Simulation summary

r²SCAN gives NaLiV2S4 (P-3m1, trigonal) (at the lattice parameters of NaLiTa2S4) (remark: without LO-TO splitting) a highest Γ-point phonon frequency of 420 cm^-1.
GGA-PBEsol gives Bi2GeO5 (Cmc21) (+3% biaxial strain in the (001) plane, other dimensions held) a lowest q = 0 optical phonon frequency ν_opt (minus sign if imaginary) of 40.13 cm^-1, a ⟨ε∞⟩ of 5.286 and an isotropically averaged refractive index n(λ → ∞) of 2.299.
HSE gives Al6As5Sb (C222, orthorhombic) (external pressure of 2 GPa) a calculated energy gap of 1.82 eV.
OFR2 gives Hg4S3Te (Amm2, orthorhombic) a formation enthalpy of -0.17 eV atom⁻¹.
WC predicts that CaAg2O4 (I41/a) has a cell volume per atom of 12.6 Å³/atom.
optPBE-vdW gives Ge2SeTe (Pmm2, orthorhombic) a cell volume per atom of 26.9 Å³/atom.
HSE12s gives Sc2TiN3 (Immm, orthorhombic) (at the lattice parameters of Sc2ZrN3) a density of electronic states g(E) within roughly 0.2 eV on either side of the Fermi level of 0.217 states/eV per atom.
r²SCAN predicts that VMoSi4 (C2/m, monoclinic) has a cell volume per atom of 13.0 Å³/atom.